First-principles data

silanol-terminated SiO2 (α-cristobalite, (101) face) with 4.9 single ≡Si–OH sites per nm², C atom (in C2H5S; bonded to 3 H and C) of the adsorbed product of the step OH* + EtSH → SEt* + H2O, adsorbate coverage of 0.61 per nm²
functional: r2SCAN+rVV10
remark: the product may have lower forms
d(C–H): 1.09 Å
bond length d(C-C): 1.52 Å
height above the topmost non-hydrogen atom of the adsorbate-free surface: 1.1 Å